Computed values

BiSbTeO6 in P-31c | r2SCAN shifted to the HSE06 gap | refractive index for 589 nm light polarised normal to the c axis 2.58 | RI at 589 nm (along c) 2.57